First-principles data

| Formula | Symmetry | Case | Functional | Remark | Result |
|---|---|---|---|---|---|
| Pd8Ni3Pt | P1 | -0.8% uniaxial strain along [100] | EAM (force field) | - | energy relative to the unstrained cell 0.369 meV/atom; uniaxial stress, positive in tension -1.039 GPa |
| W2MoSe6 | P-6m2 | -0.75% biaxial strain in the (0001) plane | PET-MAD-S 1.6+D3(BJ) (machine-learned potential) | - | energy relative to the unstrained cell 1.551 meV/atom; mean in-plane stress, positive in tension -1.588 GPa |
| PtNi2Cu3 | Amm2 | +2.25% shear strain between [001] and [100] | EAM (force field) | - | energy relative to the unstrained cell 0.816 meV/atom; shear stress 0.998 GPa |
| SnNiAu | P-62m, hexagonal | +1.6% biaxial strain in the (11-20) plane | PBEsol | doubtful | energy relative to the unstrained cell 1.216 meV/atom |
| GeSnTe2 | P4/mmm | +4.5% shear strain between [001] and [110] | revTPSS | - | energy relative to the unstrained cell 3.648 meV/atom; shear stress 0.878 GPa |
| Pd5Co3 | P4/mmm, tetragonal | -1.5% biaxial strain in the (001) plane | PBEsol | - | energy relative to the unstrained cell 5.002 meV/atom; mean in-plane stress, positive in tension -4.260 GPa |
| ordered Sn0.5Si6.5Pb | P-42m, tetragonal | +2.4% biaxial strain in the (001) plane, other dimensions held | GFN1-xTB (tight binding) | - | energy relative to the unstrained cell 12.80 meV/atom; mean in-plane stress, positive in tension 3.211 GPa |
| Sn4Au3CuLa2 | P-4m2, tetragonal | +1.6% biaxial strain in the (110) plane, other dimensions held | MACE-MPA-0 (machine-learned potential) | - | energy relative to the unstrained cell 6.248 meV/atom; mean in-plane stress, positive in tension 2.450 GPa |
| Ti2CuSb3 | P-4m2, tetragonal | +3.6% shear strain between [100] and [001] | PET-OMAD-S (machine-learned potential) | - | energy relative to the unstrained cell 3.784 meV/atom; shear stress 1.704 GPa |
| Cs2U2O7 | C2/m | +2.25% biaxial strain in the (001) plane | PBEsol | - | energy relative to the unstrained cell 11.24 meV/atom; mean in-plane stress, positive in tension 3.937 GPa |
| Ca3SiO | Imma | +2% uniaxial strain along [100], other dimensions held | r²SCAN | - | energy relative to the unstrained cell 3.218 meV/atom; uniaxial stress, positive in tension 2.596 GPa |
| PbZrO3 | P21/m | +2.4% uniaxial strain along [010] | PBEsol | - | energy relative to the unstrained cell 3.121 meV/atom; uniaxial stress, positive in tension 3.179 GPa |
| SnPt2S4Se2 | P3m1 | +0.75% biaxial strain in the (0001) plane | r²SCAN+D3(BJ) | - | energy relative to the unstrained cell 1.356 meV/atom; mean in-plane stress, positive in tension 1.408 GPa |
| PrRbS2 | R-3m, rhombohedral | +0.75% biaxial strain in the (0001) plane | PBEsol | doubtful: the cell may not be fully relaxed | energy relative to the unstrained cell 0.974 meV/atom; mean in-plane stress, positive in tension 0.724 GPa |
| Sn3HfS7Se | R3m, rhombohedral | -2.4% biaxial strain in the (0001) plane | MACE-MPA-0 (machine-learned potential) | - | energy relative to the unstrained cell 8.193 meV/atom; mean in-plane stress, positive in tension -2.359 GPa |
| CoMn | Pm-3m, cubic | +1.5% uniaxial strain along [001] | MEAM (force field) | - | energy relative to the unstrained cell 0.020 meV/atom; uniaxial stress, positive in tension -0.010 GPa |
| Ni5GeSi | P4/mmm, tetragonal | +1% biaxial strain in the (110) plane | PET-OMat-S (machine-learned potential) | - | energy relative to the unstrained cell 2.192 meV/atom; mean in-plane stress, positive in tension 2.950 GPa |
| Ga2CoRh4Mg | P4/mmm, tetragonal | +2.4% shear strain between [001] and [110] | r²SCAN | doubtful: the cells may be in different spin or electronic states, so their differences needn't come from the stated change | energy relative to the unstrained cell 0.917 meV/atom |
| PdKF6 | R-3m, rhombohedral | -3.6% uniaxial strain along [1-100], other dimensions held | MACE-MPA-0 (machine-learned potential) | - | energy relative to the unstrained cell 1.218 meV/atom; uniaxial stress, positive in tension -0.671 GPa |
| Ni12Zr2Si7 | P-3, trigonal | -1.2% biaxial strain in the (11-20) plane | PET-OMAD-S (machine-learned potential) | - | energy relative to the unstrained cell 2.795 meV/atom; mean in-plane stress, positive in tension -3.140 GPa |
| AuNiBa6 | P-31c, trigonal | +1.5% shear strain between [1-100] and [0001] | PET-OMAD-S (machine-learned potential) | - | energy relative to the unstrained cell 0.247 meV/atom; shear stress 0.122 GPa |
| 27H-SiC | P3m1 | +0.5% uniaxial strain along [11-20] | r²SCAN+D4 | - | energy relative to the unstrained cell 0.398 meV/atom; uniaxial stress, positive in tension 2.477 GPa |
| Sn2PbSe3 | Immm, orthorhombic | +1.5% biaxial strain in the (001) plane | PET-OMat-S (machine-learned potential) | - | energy relative to the unstrained cell 3.110 meV/atom; mean in-plane stress, positive in tension 1.151 GPa |
| ordered Cd0.2Zn0.8S0.4Se0.6 | Imm2, orthorhombic | -1% biaxial strain in the (100) plane | Stillinger-Weber (force field) | - | energy relative to the unstrained cell 1.748 meV/atom; mean in-plane stress, positive in tension -1.244 GPa |